tetragonal PtAgCu2 in P4mm
functional: HSE12s+SOC
electronic density of states near the Fermi level (within about 0.2 eV): 0.249 states/eV per atom
average band velocity magnitude at EF: 10.38 10⁵ m/s

tetragonal ordered TiPtGe0.5Si0.5 in P-4m2, under biaxial strain of -1.2% in the (001) plane
functional: SevenNet-l3i5 (machine-learned potential)
atomic volume: 17.4 Å³ per atom

tetragonal RuIn3 in P42/mnm, shear strain of +3.6% between the [001] and [110] directions
functional: r2SCAN
nearest-neighbor distance averaged over all atoms: 2.669 Å
minimum first-shell distance around Ru: 2.652 Å
maximum first-shell bond length around ruthenium: 3.101 Å

Sr2Ca2P2S in I4/mmm
functional: PBEsol
lowest zone-centre optic mode frequency (negative when imaginary): -62.97 cm^-1

cubic AuZn3 in Pm-3m
functional: PET-OMat-S (machine-learned potential)
compression modulus: 90 GPa

rhombohedral RhIr2Al4 in R-3m
functional: HSE06
formation energy from the elements: -1.07 eV per atom

tetragonal K2InH5 in P4/mmm
functional: SevenNet-0 (machine-learned potential)
polycrystalline shear modulus in the Voigt-Reuss-Hill approximation: 9.94 GPa
VRH Young's modulus: 24.92 GPa
elastic stiffness coefficient c11: 33.69 GPa
elastic stiffness coefficient c12: 4.03 GPa
elastic stiffness coefficient c13: 8.79 GPa
elastic stiffness coefficient c33: 43.64 GPa

orthorhombic K2CaH3F in Immm
functional: PET-MAD-S 1.6 (machine-learned potential)
polycrystalline shear modulus in the Voigt-Reuss-Hill approximation: 17.87 GPa
VRH Young's modulus: 42.91 GPa
polycrystalline Poisson's ratio ν (Hill average): 0.201
polycrystalline P-wave velocity: 5.291 km s⁻¹
polycrystalline transverse sound velocity: 3.237 km s⁻¹
θD^el: 395.2 K

rhombohedral ferric oxide (Fe2O3) in R-3c
functional: BEEF-vdW
magnetic moment: 0.40 Bohr magnetons per atom
lab value: saturation moment per atom 0.002 μB (α (hematite), in a saturating field, along perpendicular to [111], weak ferromagnetic moment of canted antiferromagnet)

tetragonal rutile tin dioxide, shear strain of +3% between the [001] and [110] directions
functional: MS2
E(ε) − E(0): 3.266 meV per atom
shear component of the stress tensor: 2.870 GPa

trigonal LiScS2 in P-3m1
functional: r2SCAN
atomic volume: 18.0 Å³ per atom

rhombohedral LiK2BiF6 in R-3
functional: WC
formation energy from the elements: -2.77 eV per atom